Calculated properties

When NbWC in P3m1 is calculated with r²SCAN, the formation energy is -0.36 eV/atom. We ran MS2 on Mg2HgZn3O6 in P3m1 (remark: doubtful: it includes the strain energy of another functional's geometry) and found that its formation energy is -1.67 eV/atom. We ran GGA-PBEsol on Ca4AsPF2 in Pmm2 and found that its formation energy is -2.19 eV/atom. We ran SCAN+rVV10 on LaBiO2Te in I4mm and found that its formation energy is -2.10 eV/atom. We ran SevenNet-l3i5+D3(BJ) (machine-learned potential) on AgCd2InS4 in I-42m and found that its formation energy is -0.59 eV/atom. When CaY2O4 in Fd-3m is calculated with HSE, the formation energy is -3.54 eV/atom. We ran MS2 on Ca4AgZn in P4/mmm (remark: doubtful: it includes the strain energy of another functional's geometry) and found that its formation energy is -0.13 eV/atom. When LaAlGe (lanthanum aluminum germanide) in I41md is calculated with r²SCAN, the formation energy is -0.81 eV/atom. When Hf2Mo3Pt in R-3m is calculated with rev-vdW-DF2, the formation energy is -0.39 eV/atom. We ran GGA-PBEsol on CaSe2 in C2/m and found that its formation energy is -1.20 eV/atom. We ran PET-MAD-S 1.6 (machine-learned potential) on Mg3Pb4S7 in R-3m and found that its formation energy is -1.07 eV/atom. We ran MACE-MPA-0 (machine-learned potential) on Ag3SbS2Te2 in C2 and found that its formation energy is -0.08 eV/atom.